Compound  Space group  Case  Theory  Remark  ΔHf [eV atom⁻¹]
NbWS2Se2  P-6m2  -  optB88-vdW  -  -0.90
Cr2CN  R-3m  spins ferromagnetic  r²SCAN  doubtful: it includes the strain energy of another functional's geometry  -0.26